{"formula": "YbFe2O4", "sg": "C2/m", "xc": "AK13", "remark": "4f moments left out", "net magnetic moment μ [μB/atom]": 0.00}
{"formula": "Ba3MnSb2O6", "sg": "P-3m1", "case": "pressure: 6 GPa", "xc": "r2SCAN+rVV10", "net magnetic moment μ [μB/atom]": 0.37}
{"formula": "LaTiO3", "sg": "P3m1", "case": "on the lattice of LaScO3", "xc": "r2SCAN", "net magnetic moment μ [μB/atom]": 0.20, "measured": "unstrained LaTiO3 (phase not stated): saturation moment per atom = 0.0014 μB (4.2 K, weak ferromagnet)"}
{"formula": "Sr8Ir4Fe3Co", "sg": "R3m", "case": "on the lattice of Sr8Ir4CoPt3", "xc": "r2SCAN", "net magnetic moment μ [μB/atom]": 0.72}
{"formula": "GaCoF6", "sg": "R-3", "case": "pressure: 2.5 GPa", "xc": "r2SCAN", "net magnetic moment μ [μB/atom]": 0.50}
{"formula": "VAsSiO", "sg": "Pmma", "xc": "PBEsol", "net magnetic moment μ [μB/atom]": 0.33}
{"formula": "Ni3In", "sg": "P63/mmc", "case": "pressure: 16 GPa", "xc": "BLYP", "net magnetic moment μ [μB/atom]": 0.11}
{"formula": "NbMn2Te6", "sg": "C2/m", "case": "biaxial ε∥ = -1.6%, (010) plane", "xc": "HSEsol", "net magnetic moment μ [μB/atom]": 0.68}
{"formula": "Y6IrO12", "sg": "R-3", "case": "+4.5% uniaxial deformation along [0001], cell otherwise fixed", "xc": "optPBE-vdW", "net magnetic moment μ [μB/atom]": 0.16}
{"formula": "BaMnAs", "sg": "P4/nmm", "xc": "MS2", "net magnetic moment μ [μB/atom]": 0.65}
{"formula": "Fe3In2B2", "sg": "Cmmm", "case": "spins antiparallel between neighbouring (100) planes", "xc": "TM", "net magnetic moment μ [μB/atom]": 0.00}
{"formula": "FeRhAu", "sg": "P4/nmm", "xc": "LDA", "net magnetic moment μ [μB/atom]": 0.94}
{"formula": "Co3FeNi4", "sg": "Cm", "xc": "r2SCAN", "net magnetic moment μ [μB/atom]": 1.39}
{"formula": "Sr2Mn3Sb2O2", "sg": "I4/mmm", "case": "magnetic ordering: ferromagnetic", "xc": "r2SCAN", "net magnetic moment μ [μB/atom]": 1.52}
{"formula": "GdSH", "sg": "P4/nmm", "xc": "B3PW91", "net magnetic moment μ [μB/atom]": 2.33}
{"formula": "D019 MoCo3", "case": "(0001)-plane biaxial strain: +1%, cell clamped out of plane", "xc": "PBEsol+SOC", "net magnetic moment μ [μB/atom]": 0.21}